Calculated properties

ordered Ta₁.₅Nb₂.₅W₃ (Amm2) by r²SCAN -> mean Nb–neighbor distance (14 nearest neighbors) 3.001 Å
Al₄Mo₂NbTi₃ (P1) by r²SCAN -> mean Nb–neighbor distance (14 nearest neighbors) 2.940 Å
MoNb₃Ti₂Si₂ (C2) by r²SCAN -> mean Nb–neighbor distance (14 nearest neighbors) 2.916 Å, mean Ti–neighbor distance (14 nearest neighbors) 2.919 Å
Ta2Ti3NbW8Cr2 (Pm) by r²SCAN -> mean Nb–neighbor distance (14 nearest neighbors) 2.944 Å, mean Ti–neighbor distance (14 nearest neighbors) 2.933 Å
W₃Nb₃Ta (Cmcm) by r²SCAN -> mean Nb–neighbor distance (14 nearest neighbors) 3.001 Å
ordered Ta₁.₅Nb₀.₅Ru (Amm2) by r²SCAN -> mean Nb–neighbor distance (14 nearest neighbors) 2.966 Å
Mo₂VNb₃Si₂ (Pmm2) by r²SCAN -> mean Nb–neighbor distance (14 nearest neighbors) 2.884 Å